Computed values

Crystal	Symmetry	Functional	Remark	Result
In2AlGaSe4	C2	r²SCAN	-	conduction-band effective mass 0.36 m_e
Zn2ScNO2	Cmc21	LDA	doubtful: it includes the strain energy of another functional's geometry	formation enthalpy -1.9 eV atom⁻¹
V2Ga	I4/mmm	HSEsol	without LO-TO splitting	highest optical phonon frequency at Γ 311 cm^-1
MgNi	R-3m	MS0	-	V/N 14 A^3/atom